{"formula": "reaction TiCpCl3* + SiH3* → TiCpCl2* + SiH3Cl* on Si-terminated C49-TiSi2(021) (axes a < c < b)", "xc": "harmonic transition-state theory on r²SCAN+rVV10//rev-vdW-DF2", "remark": "the same calculation in rev-vdW-DF2 missed its lab check on barriers; the surface itself rearranges; only an estimate, as no saddle converged", "log10 of the backward rate constant in s⁻¹ (300 °C, per site at unit coverages)": -2.5}
{"formula": "pristine (111) facet of Ir", "case": "ordered monolayer of the thiol C7H8S (R-SH → RS* + ½ H2, R = benzyl), areal density 5.24 nm⁻², 2-molecule supercell", "xc": "optB88-vdW on rev-vdW-DF2 geometries", "remark": "not checked against measurements; a thicker slab probably binds a little more strongly", "reaction energy per molecule (from the uncoated surface and the gas, negative if favourable) [eV]": -2.04}